DFT results

Crystal, System, Method, Remark, Result
amorphous In-Zn-O with In:Zn = 1:5, "O atom (of a hydroxyl; neighbours Zn at 1.99 Å (which has 4 O), Zn at 2.07 Å (4 O), In at 2.17 Å (5 O); H at 1.022 Å; 1.02 Å from the defect) at interstitial H (charge +1; as a hydroxyl; nearest metals Zn at 2.4 Å, Zn at 2.5 Å, Zn at 2.5 Å, Zn at 2.6 Å and In at 2.7 Å)", HSE06 ΔSCF on r2SCAN geometries, "a learned potential made the glass; without the cell's charged background, about 0.2 eV higher per unit of positive charge", O 1s BE shift vs. mean O BE of the defect-free film 1.34 eV
pristine GaAs(110), "I atom (bonded to Ga of the surface) of reacted SiH2I2 (split into H2ISi (on As) and I (on Ga)), adsorbate coverage of 0.74 per nm²", PBEsol ΔSCF on r2SCAN+rVV10 geometries, not checked against measurements; other products may be lower, I 3d5/2 binding energy minus that of I bonded to Si in gaseous SiH₂I₂ -2.70 eV
second intermediate formed when the Si–N bond of the SiBN cluster model SiF₃–NHBH₂ is cleaved by acid hydrolysis with H₃O⁺ in water, "3 further explicit waters, etchant at 1 mol/L, associative path; at this point: adduct", B3LYP-D4/C-PCM, -, d(Si–N) for the bond to the leaving group 1.776 Å
reaction ZrCl₂* + H* → ZrCl* + HCl* on Al-terminated D023-ZrAl₃(110), -, optB88-vdW//rev-vdW-DF2, this method puts whole depositions too far uphill, ΔrE for separately adsorbed species 1.98 eV